| crystal | system | theory | remark | result |
|---|---|---|---|---|
| single F-for-O substitution in an amorphous oxide with cation composition In:Ga:Zn = 2:1:1 | O site originally coordinated by Zn (1.98 Å) and three In (2.07, 2.15 and 2.28 Å) | HSE06 (relaxed in HSE06) | a learned potential made the glass; not checked against measurements; one site in one model | (+1/−1) charge transition level below the CBM -0.47 eV |
| interstitial O in amorphous In-Ga-Zn oxide (In:Ga:Zn = 3:2:1) | at a site where it rests at charge 0 as a peroxide ion, with O bonded to Ga at 1.86 Å, In at 2.18 Å, and O bonded to Ga at 2.16 Å, In at 2.17 Å | DD-PBE0 | a learned potential made the glass; not checked against measurements, and a related check on crystals missed; a single hole may be bound too weakly; one site in one model; includes a lasting rearrangement of the glass | (0/−1) charge transition level below the CBM 0.54 eV; (−1/−2) charge transition level below the CBM 1.34 eV; (0/−1) charge transition level above the VBM 2.71 eV; (−1/−2) charge transition level above the VBM 1.90 eV |